1. Ag3Ni2Pd5 [Pm, monoclinic]: EAM (force field) Hill shear modulus 42.00 GPa, polycrystalline Young's modulus (Hill) 115.7 GPa, maximum zone-centre phonon frequency ω_max of the modelled cell 228.4 cm⁻¹, Pd4Ni–Ag4Ni mixing energy (R-3m endmembers as reference) 49.02 meV per atom, νH 0.377, polycrystalline longitudinal elastic wave velocity vl 4.417 km s⁻¹
2. AgOSc [P4/nmm, tetragonal]: MACE-MPA-0 (machine-learned potential) Hill shear modulus 27.20 GPa, polycrystalline Young's modulus (Hill) 69.75 GPa, stiffness matrix element C11 98.70 GPa, stiffness matrix element C12 62.19 GPa, stiffness matrix element C13 35.61 GPa, stiffness matrix element C33 54.93 GPa
3. Ga5InP5Sb [P3m1, trigonal]: PBEsol Hill shear modulus 39.53 GPa, polycrystalline Young's modulus (Hill) 100.0 GPa, stiffness matrix element C11 124.9 GPa, stiffness matrix element C12 47.90 GPa, stiffness matrix element C13 34.83 GPa, stiffness matrix element C33 155.1 GPa
4. GaN3ScY [P3m1, trigonal]: PET-OMat-S (machine-learned potential) Hill shear modulus 55.36 GPa, polycrystalline Young's modulus (Hill) 150.2 GPa, stiffness matrix element C11 313.0 GPa, stiffness matrix element C12 133.7 GPa, stiffness matrix element C13 83.25 GPa, stiffness matrix element C33 343.8 GPa